Computed values

Compound, Case, Theory, Remark, Result
"Li+Si co-substituted GaN in the zinc blende structure (cation site fractions: Li 8.33%, Si 16.7%)", "fully relaxed, single Ga36Si8Li4N48 SQS", PBEsol, not checked against measurements, unit-cell dimension a 4.442 Å
gaseous P(NMe2), name: (dimethylamido)phosphorus, binary-encounter-Bethe (BEB) theory on Hartree-Fock orbitals with an ωB97M-V threshold, this method missed its lab check, peak total electron-impact ionisation cross-section 11.8 Å²